formula, symmetry, case, method, remark, result
tetragonal Cd2HgZnSe4, I-4, -, HSE06, -, electron effective mass 0.09 electron masses
orthorhombic Fr2Rb6Te3Se, Fmm2, -, PBEsol, -, formation energy -0.98 eV per atom
rhombohedral Sn5S4Te, R-3m, cell parameters taken from Pb5S4Te, r²SCAN, -, mean distance to the nearest neighbour 3.021 Å; mean distance from the Sn site to its 6 nearest neighbours 3.044 Å
rhombohedral NaSbSe2, R-3m, -, MACE-MPA-0 (machine-learned potential), -, volume 26.7 Å³ per atom
RbScO2, P63/mmc, -, HSE06, without LO-TO splitting, highest zone-center phonon 611 cm⁻¹
NaInGeO4, I-4, -, DD-RSH-CAM, -, calculated smallest direct gap 6.626 eV
tetragonal YScAg2, P4/mmm, -, LDA, -, density of states within about 0.4 eV of the Fermi level 0.946 states/eV per atom
orthorhombic Ba2Mn2FeCoP4, C222, -, PBEsol+DMFT, -, largest lasting moment of a d shell in the paramagnet 0.679 μB; largest instantaneous moment of a d shell 2.060 μB; mass enhancement of the quasiparticles 1.565